First-principles data

Q: What does PBEsol give for a Sn-for-Ge substitution (Sn<sub>Ge</sub>) (next to 6 Cu and 3 Rh) in CuGeRh (space group P-62m) (substituted fraction x = 1/9)?
A: The energy of substitution is 0.52 eV.

Task: estimate the HSE06 result for an O-for-N substitution (O<sub>N</sub>) (site 1 of 3) in CHf<sub>2</sub>N<sub>5</sub>Zr<sub>4</sub> (space group Pmmm) (substituted fraction x = 1/20).
Answer: energy of substitution -1.27 eV

Task: estimate the OFR2 result for a Pb-for-Ga substitution (Pb<sub>Ga</sub>) (next to 3 N) in AlAsGaN (space group Cm) (substituted fraction x = 1/9).
Answer: energy of substitution 1.66 eV

Task: estimate the PET-OMat-S (machine-learned potential) result for an As-for-Nb substitution (As<sub>Nb</sub>) in NbO (niobium monoxide) (space group Pm-3m) (substituted fraction x = 1/12).
Answer: energy of substitution 2.66 eV

Task: estimate the PET-MAD-S 1.6 (machine-learned potential) result for Be substituting for Sn in Ni3Sn (space group P63/mmc) (1 in 6).
Answer: energy of substitution 0.61 eV

Q: What does r2SCAN give for a Cl-for-O substitution (Cl<sub>O</sub>) (1-fold site) in CaO<sub>8</sub>S<sub>2</sub>Sr (space group P-3m1) (substituted fraction x = 1/24)?
A: The energy of substitution is 3.04 eV.

Q: What does SCAN+rVV10 give for a Ga-for-Ni substitution (Ga<sub>Ni</sub>) (site 2 of 3) in Ba<sub>6</sub>Ni<sub>5</sub>O<sub>15</sub> (space group R32) (substituted fraction x = 1/5) (remark: doubtful: it includes the strain energy of another functional's geometry)?
A: The energy of substitution is -2.00 eV.

Q: What does HSE06 give for an In-for-Pd substitution (In<sub>Pd</sub>) (site 3 of 3) in Pd<sub>5</sub>Sn (space group C2/m) (substituted fraction x = 1/30)?
A: The energy of substitution is -0.84 eV.

Q: What does PBEsol give for a Lu-for-Nb substitution (Lu<sub>Nb</sub>) in CuAu-type IrNb (substituted fraction x = 1/16) (remark: doubtful)?
A: The energy of substitution is 0.28 eV.

Q: What does LDA give for a Ga-for-Cu substitution (Ga<sub>Cu</sub>) in Cr<sub>2</sub>CuTe<sub>4</sub> (space group I4<sub>1</sub>/amd) (substituted fraction x = 1/4) (remark: doubtful: it includes the strain energy of another functional's geometry)?
A: The energy of substitution is -0.29 eV.

Task: estimate the optPBE-vdW result for a Si-for-Ge substitution (Si<sub>Ge</sub>) in GeLa<sub>3</sub>S<sub>2</sub> (space group P-3m1) (substituted fraction x = 1/4).
Answer: energy of substitution 0.41 eV

Q: What does r2SCAN give for Sr substituting for Ba in BaMg2AuAg (space group I4mm) (1 in 5)?
A: The energy of substitution is -0.02 eV.